InFeNP (Pmm2) (+1.5% biaxial strain in the (001) plane) was studied in rev-vdW-DF2, where its density of states within about 0.2 eV of the Fermi level equals 0.550 states/eV per atom and its mean Fermi velocity equals 3.570 10⁵ m/s.

Within PBEsol, NbNiGe2Si2 (F222) is found to have a density of states within about 0.2 eV of the Fermi level of 0.638 states/eV per atom.

Within PBE, PtAg (R-3m, no. 166) (in the unit cell of NiAg) is found to have a density of states within about 0.2 eV of the Fermi level of 0.365 states/eV per atom and a mean Fermi velocity of 8.541 10⁵ m/s.

Within PBE, a two-dimensional (2D) nanosheet of Ti2MoReSeS7 is found to have a density of states within about 0.2 eV of the Fermi level of 0.247 states/eV per atom.

Mn2PAs (Pmn21, no. 31) (under biaxial strain of -3% in the (001) plane) was studied in PBEsol (remark: doubtful: the average over energy may be far from the value at the Fermi level itself, and can even change the other way), where its density of states within about 0.2 eV of the Fermi level equals 0.532 states/eV per atom.

Within PBE+D3(BJ), PbZnSiS4 (R3m, no. 160) is found to have a density of states within about 0.2 eV of the Fermi level of 0.257 states/eV per atom.

Within PBE, SrCePdO4 (I4mm, no. 107) (in the unit cell of SrCeNiO4) (remark: doubtful) is found to have a density of states within about 0.2 eV of the Fermi level of 0.954 states/eV per atom.

Within r2SCAN+SOC, AuGa3 (I4/mmm, no. 139) is found to have a density of states within about 0.2 eV of the Fermi level of 0.376 states/eV per atom and a mean Fermi velocity of 12.87 10⁵ m/s.

Within PBE, YAg4In (F-43m, no. 216) (under biaxial strain of -1.5% in the (001) plane) (remark: doubtful) is found to have a density of states within about 0.2 eV of the Fermi level of 0.083 states/eV per atom.

B2 WMo was studied in rSCAN, where its density of states within about 0.2 eV of the Fermi level equals 0.498 states/eV per atom and its mean Fermi velocity equals 6.549 10⁵ m/s.

rhombohedral Sb (R-3m) (+2% uniaxial strain along [11-20], other dimensions held) was studied in PBE (remark: doubtful: the average over energy may be far from the value at the Fermi level itself, and can even change the other way), where its density of states within about 0.2 eV of the Fermi level equals 0.063 states/eV per atom.

CaGeCO (P3m1, no. 156) was studied in rSCAN, where its density of states within about 0.2 eV of the Fermi level equals 0.925 states/eV per atom and its mean Fermi velocity equals 1.716 10⁵ m/s.